With DFT (LDA), we obtain for MgLaPt₄Al₂ [R-3m] a near-Fermi-level density of states (DOS, window half-width ≈ 0.4 eV) of 0.371 states/eV per atom.
With DFT-PBEsol, we obtain for MgCu₂In [P6₃/mmc] a near-Fermi-level density of states (DOS, window half-width ≈ 0.4 eV) of 0.283 states/eV per atom.
With DFT (LDA), we obtain for a nickel dopant on a cobalt site in Y₂CoZn [Fm-3m] (1 in 8) a near-Fermi-level density of states (DOS, window half-width ≈ 0.4 eV) of 0.763 states/eV per atom.
Calculations on a silicon dopant on a sulfur site (site 3 of 3) in Cu₃SbS₄ [Pmn2₁] (1 in 16) with hybrid DFT (HSE06) yield a near-Fermi-level density of states (DOS, window half-width ≈ 0.4 eV) of 0.131 states/eV per atom.
With DFT-PBEsol, we obtain for an indium dopant on an aluminum site in Ti₅Al₂C₃ MAX phase (16.7% In) a near-Fermi-level density of states (DOS, window half-width ≈ 0.4 eV) of 0.350 states/eV per atom.
With HSE12s, we obtain for Hf₂PdCu₂ [P4/mbm] a near-Fermi-level density of states (DOS, window half-width ≈ 0.4 eV) of 0.667 states/eV per atom.
With WC, we obtain for a rhodium dopant on a titanium site in MoSi2-type Ti₂Pd [I4/mmm] (1 in 18) a near-Fermi-level density of states (DOS, window half-width ≈ 0.4 eV) of 0.890 states/eV per atom.
With hybrid DFT (HSE06), we obtain for a lead dopant on an indium site in CsCl-type RhIn [Pm-3m] (1 in 16) a near-Fermi-level density of states (DOS, window half-width ≈ 0.4 eV) of 0.453 states/eV per atom.